Within r2SCAN+rVV10, the hafnium selenide HfSe5 (space group Cmcm) is found to have a hyperbolic window width ΔE of 0.00 eV, a chroma in the L*a*b* color space of 7, a L* value of 74, an a* of 0.00, a CIELAB b* of 7 and a flat-surface solar absorptance of 57 %.